Calculated properties

| Crystal | Space group | Case | Functional | Remark | Result |
|---|---|---|---|---|---|
| Ta2NbSi6 | C222 | -1.5% biaxial strain in the (001) plane | DFT (LDA) | - | density of states at the Fermi level 0.379 states/eV per atom |
| cubic perovskite SrNbO3 | - | -1.2% biaxial strain in the (001) plane | AM05 | doubtful: the k-mesh, or the interpolation on it, may be too coarse | density of states at the Fermi level 0.246 states/eV per atom |
| BaCaTiNbO6 | P4mm | at 5 GPa | LAK | - | density of states at the Fermi level 0.216 states/eV per atom |
| ordered Sn0.5Ge0.5 | R-3m | - | DFT-PBE | - | density of states at the Fermi level 0.177 states/eV per atom; shear modulus (Hill average) 21.27 GPa; Young's modulus (Hill average) 54.67 GPa; elastic constant C11 68.05 GPa; elastic constant C12 29.13 GPa; elastic constant C13 25.99 GPa |
| CaRuO3 | Pm-3m | on the lattice of SrRuO3 | DFT-PBE | - | density of states at the Fermi level 0.346 states/eV per atom; spin polarisation near the Fermi level -19.34 %; largest spin moment on one atom 1.482 μB |
| HfNbNi2 | P4/mmm | at 3 GPa | DFT-PBEsol | - | density of states at the Fermi level 1.029 states/eV per atom |
| InGaSe2Te | R3m | on the lattice of BiGaSe2Te | DFT (LDA) | - | density of states at the Fermi level 0.349 states/eV per atom |
| Sr2ZrRuO6 | P4/mmm | - | DFT-PBE | - | density of states at the Fermi level 0.264 states/eV per atom; spin polarisation near the Fermi level -80.78 %; shear modulus (Hill average) 83.36 GPa; Young's modulus (Hill average) 212.7 GPa; elastic constant C11 309.3 GPa; elastic constant C12 75.52 GPa |
| Pd2AuAg | C2/m | at 5 GPa | DFT-PBE | - | density of states at the Fermi level 0.553 states/eV per atom; mean Fermi velocity 5.460 10⁵ m/s |
| Sr2NbTiO6 | P4/mmm | at 12 GPa | DFT-PBEsol | - | density of states at the Fermi level 0.191 states/eV per atom |
| TiVSi2 | Cmmm | - | DFT-r2SCAN | - | density of states at the Fermi level 0.593 states/eV per atom |
| TaV2RuCN3 | P3m1 | - | DFT-PBE | - | density of states at the Fermi level 0.602 states/eV per atom |
| HfZrCN | P-6m2 | -2% biaxial strain in the (0001) plane | DFT-PBE | - | density of states at the Fermi level 0.258 states/eV per atom; energy relative to the unstrained cell 18.52 meV/atom; mean in-plane stress, positive in tension -12.00 GPa |
| VW | Cmmm | - | DFT-PBEsol | - | density of states at the Fermi level 0.880 states/eV per atom; mean Fermi velocity 5.054 10⁵ m/s |
| Cd3S2Se | P-3m1 | +1.5% biaxial strain in the (10-10) plane, other dimensions held | DFT-PBE | - | density of states at the Fermi level 0.078 states/eV per atom |
| PtAsCu6 | Fm-3m | on the lattice of PdPtCu6 | RPBE | - | density of states at the Fermi level 0.389 states/eV per atom |
| CaCu5-type SrCu5 | P6/mmm | - | DFT-PBEsol | doubtful | density of states at the Fermi level 0.501 states/eV per atom |
| Y2CoTiO6 | Fm-3m | - | rev-vdW-DF2+U | - | density of states at the Fermi level 0.259 states/eV per atom; spin polarisation near the Fermi level 78.57 %; largest spin moment on one atom 0.719 μB |
| MoReTe4 | P-6m2 | at 4 GPa | DFT (LDA) | doubtful | density of states at the Fermi level 0.689 states/eV per atom |
| TaNbC | P3m1 | - | DFT-PBE | - | density of states at the Fermi level 0.251 states/eV per atom |
| TaZn2 | Fd-3m | +0.5% uniaxial strain along [111] | r2SCAN+SOC | - | density of states at the Fermi level 0.387 states/eV per atom; energy relative to the unstrained cell 0.301 meV/atom; uniaxial stress, positive in tension 1.292 GPa |
| Si4Ge3C | P-43m | -1.5% uniaxial strain along [111] | AM05 | - | density of states at the Fermi level 0.050 states/eV per atom; energy relative to the unstrained cell 2.459 meV/atom; uniaxial stress, positive in tension -2.888 GPa |
| Zn2AsI | P-6m2 | at 0.5 GPa | revPBE | - | density of states at the Fermi level 0.189 states/eV per atom; mean Fermi velocity 5.150 10⁵ m/s |
| FePdAgIn | F-43m | - | AM05 | - | density of states at the Fermi level 0.767 states/eV per atom; mean Fermi velocity 3.725 10⁵ m/s; spin polarisation near the Fermi level -58.51 %; largest spin moment on one atom 3.114 μB |
| Ba2TiNbO6 | P4/mmm | - | DFT (LDA) | - | density of states at the Fermi level 0.208 states/eV per atom |
| VFe2 | P-3m1 | - | revTPSS | - | density of states at the Fermi level 1.152 states/eV per atom; mean Fermi velocity 3.010 10⁵ m/s; spin polarisation near the Fermi level -0.70 %; largest spin moment on one atom 1.164 μB |
| RuCoPdSi6 | I4mm | - | DFT-PBEsol | - | density of states at the Fermi level 0.390 states/eV per atom |
| IrPd3 | P-6m2 | at 6 GPa | DFT-PBEsol | - | density of states at the Fermi level 1.696 states/eV per atom |
| VSiC2 | P63mc | on the lattice of ZrSiC2 | DFT-r2SCAN | - | density of states at the Fermi level 0.564 states/eV per atom; spin polarisation near the Fermi level 100 %; largest spin moment on one atom 0.907 μB |
| fluorite-type NiSi2 | - | +3% biaxial strain in the (111) plane | vdW-DF-C09 | - | density of states at the Fermi level 0.317 states/eV per atom; mean Fermi velocity 6.642 10⁵ m/s; mean in-plane stress, positive in tension 7.304 GPa |
| Zr3N | R-3c | -0.75% biaxial strain in the (0001) plane | LDA (VWN) | - | density of states at the Fermi level 0.844 states/eV per atom |
| La2NiZnS6 | R-3 | at 4 GPa | DFT-PBEsol | - | density of states at the Fermi level 0.459 states/eV per atom |